Computed values

Calculations on the reaction Ru(tmm)(CO)3 → Ru(tmm)(CO)2* + CO (Ru(tmm)(CO)3 = tricarbonyl(trimethylenemethane)ruthenium) at a full inhibitor layer of HCOOH (bound by HCOOH + OH* → CHO2* + H2O; 4.1 per nm²), less one molecule per cell, on amorphous SiO2 surface bearing 4.1 OH groups per nm² (at a gas pressure of 10 Pa, in a 1.45 nm² simulation cell) with transition-state theory on ωB97M-V//r2SCAN+rVV10 (remark: not checked against measurements; one patch of a glass that a learned potential made; the slab has a lower form; with estimated vibrations) yield a log10 of the net rate per site in s⁻¹ at 150 °C, ignoring competing reactions of -15.0, a log10 of the net rate per site in s⁻¹ at 250 °C, ignoring competing reactions of -12.5 and a log10 of the net rate per site in s⁻¹ at 350 °C, ignoring competing reactions of -10.7.

With transition-state theory on HSE06-D3(BJ)//r2SCAN+rVV10, we obtain for the reaction N-H* + RuCp2 → N-Ru(C5H5)* + CpH (RuCp2 = bis(cyclopentadienyl)ruthenium) at a full inhibitor layer of acetic acid (bound by AcOH + NH2* → C2H3O2* + NH3; 4.3 per nm²) on a-Si3N4 with 4.3 NH2/nm² and 4.3 NH/nm² (at a gas pressure of 10 Pa, in a 1.16 nm² simulation cell) (remark: not checked against measurements; its edge-sharing tetrahedra may be unusually reactive; one patch of a glass that a learned potential made; the slab has a lower form; with estimated vibrations) a log10 of the net rate per site in s⁻¹ at 150 °C, ignoring competing reactions of -33.6, a log10 of the net rate per site in s⁻¹ at 250 °C, ignoring competing reactions of -27.3 and a log10 of the net rate per site in s⁻¹ at 350 °C, ignoring competing reactions of -23.0.